DFT results

Task: estimate the SCAN0 result for substitutional palladium on the nickel site (Pd_Ni) in Li₂NiO₃ [C2/m] (1/12 substitution).
Answer: theoretical widest gap near the Fermi level 3.867 eV and theoretical gap between filled and empty levels 3.867 eV

Q: What does r²SCAN+rVV10 give for CoSeBr [Pmmn]?
A: The lattice constant a is 3.470 Å, the lattice constant b is 4.707 Å, the lattice constant c is 7.690 Å, the density is 5.758 g/cm³, the mean distance to the nearest neighbour is 2.361 Å and the mean spacing of the layers is 7.690 Å.

Task: estimate the MS-PBEl result for substitutional copper on the silver site (Cu_Ag) in Mg₄RhAg [P4/mmm] (1/4 substitution) (remark: doubtful: it includes the strain energy of another functional's geometry).
Answer: substitution energy 0.44 eV

Task: estimate the r²SCAN+SOC result for a neutral F vacancy (site 1 of 2) in Fr2KCdF6 [I4/m] (30-atom cell) (remark: doubtful: a label or description may not fit the structure that was computed).
Answer: density of states within about 0.4 eV of the Fermi level 0.577 states/eV per atom